Rh$_{7}$Pt$_{5}$ (C2/m) | DFT-HSE06 | density of states within about 0.4 eV of the Fermi level 1.099 states/eV per atom